Calculated properties

GeBiTe2 (R-3m)
functional: DFT (PBE)
DOS within ~0.4 eV of E_F: 0.505 states/eV per atom

HfTa4C5 (Immm), neutral tantalum vacancy (V_{Ta}) (site 2 of 2), 30 atoms/cell
functional: DFT (PBE)
DOS within ~0.4 eV of E_F: 0.271 states/eV per atom

ZrN (I4/mmm)
functional: vdW-DF-cx
DOS within ~0.4 eV of E_F: 0.334 states/eV per atom

BiVP2Br2 (Pm), neutral bromine vacancy (Vac_{Br}) (2-fold site), 24 atoms/cell
functional: PBE+D3(BJ)
DOS within ~0.4 eV of E_F: 0.436 states/eV per atom
spin polarisation near the Fermi level: 36.68 %
net μ_spin per cell: 1.834 μ_B
maximum spin magnetic moment on a single atom: 0.871 μ_B

TiMoN2 (P3m1), indium dopant on a molybdenum site (In_{Mo}) (site 2 of 2), 1 out of 8
functional: DFT (PBEsol)
DOS within ~0.4 eV of E_F: 0.503 states/eV per atom

δ-MoN (P63mc), In substituting for Mo (site 1 of 2), 1 in 16
functional: DFT (PBE)
DOS within ~0.4 eV of E_F: 0.403 states/eV per atom

fcc Ca (Fm-3m)
functional: DFT (PBEsol)
DOS within ~0.4 eV of E_F: 1.176 states/eV per atom

Mo3CrN4 (P-3m1)
functional: PBEsol+U
DOS within ~0.4 eV of E_F: 0.411 states/eV per atom

Ni8TiGeSi6 (R3)
functional: revTPSS
DOS within ~0.4 eV of E_F: 0.460 states/eV per atom

Heusler-type Mn3Si
functional: DFT (PBE)
remark: doubtful
DOS within ~0.4 eV of E_F: 0.809 states/eV per atom
spin polarisation near the Fermi level: 74.17 %
maximum spin magnetic moment on a single atom: 2.249 μ_B
experiment: ordered moment = 0.2 μB (Heusler type, for Mn, Mn II site, approximate)

InTe (Fm-3m), neutral In vacancy, 32-atom cell
functional: AM05
DOS within ~0.4 eV of E_F: 0.404 states/eV per atom

Mo3ReS8 (Pmm2), arsenic dopant on a sulfur site (As_{S}) (site 4 of 4), 1 out of 16
functional: GFN1-xTB (tight binding)
remark: doubtful: it relaxed to a cell whose proportions differ from the given one's by over 8%
DOS within ~0.4 eV of E_F: 0.344 states/eV per atom

MnCoIn2 (P4/mmm)
functional: DFT (PBEsol)
DOS within ~0.4 eV of E_F: 1.028 states/eV per atom
spin polarisation near the Fermi level: -50.95 %
maximum spin magnetic moment on a single atom: 3.247 μ_B

orthorhombic NiGe (010) (Pnma), t_film = 3.5 Å
functional: DFT (PBEsol)
DOS within ~0.4 eV of E_F: 0.630 states/eV per atom

Ga2AlN2As (P3m1), cadmium dopant on an aluminum site (Cd_{Al}), 1 out of 4
functional: SCAN
DOS within ~0.4 eV of E_F: 0.083 states/eV per atom

HfZr2N3 (P-3m1), niobium dopant on a hafnium site (Nb_{Hf}), 1 out of 4
functional: DFT (r2SCAN)
DOS within ~0.4 eV of E_F: 0.308 states/eV per atom

Mg2CdPr (Fm-3m)
functional: DFT (PBEsol)
DOS within ~0.4 eV of E_F: 2.399 states/eV per atom
spin polarisation near the Fermi level: 82.80 %
maximum spin magnetic moment on a single atom: 2.240 μ_B

Li2Ga2AlGe (P1), cadmium dopant on a gallium site (Cd_{Ga}) (site 3 of 4), 1 out of 8
functional: DFT (PBEsol)
DOS within ~0.4 eV of E_F: 0.295 states/eV per atom

Cd3SSe2 (P-3m1), antimony dopant on a sulfur site (Sb_{S}), 1 out of 4
functional: MS2
remark: doubtful: the average over energy may be far from the value at the Fermi level itself, and can even change the other way
DOS within ~0.4 eV of E_F: 0.248 states/eV per atom

Ag6AlBi (Pmm2), zinc dopant on an aluminum site (Zn_{Al}), 1 out of 4
functional: DFT (r2SCAN)
DOS within ~0.4 eV of E_F: 0.255 states/eV per atom

WTiSe4 (P-6m2)
functional: GFN1-xTB (tight binding)
remark: doubtful: it relaxed to a cell whose proportions differ from the given one's by over 8%
DOS within ~0.4 eV of E_F: 0.528 states/eV per atom

HfZrN (Cmmm), carbon dopant on a nitrogen site (C_{N}) (next to 4 Hf and 2 Zr), 1 out of 8
functional: DFT (PBEsol)
DOS within ~0.4 eV of E_F: 0.488 states/eV per atom

TaMoN2 (P3m1), carbon dopant on a nitrogen site (C_{N}) (site 4 of 4), dopant: C, 6.25%
functional: DFT (PBE)
DOS within ~0.4 eV of E_F: 0.315 states/eV per atom

PdSe2 (Pbca), neutral antisite selenium on the palladium sublattice (Se_{Pd}), 24 atoms/cell
functional: rev-vdW-DF2
DOS within ~0.4 eV of E_F: 0.540 states/eV per atom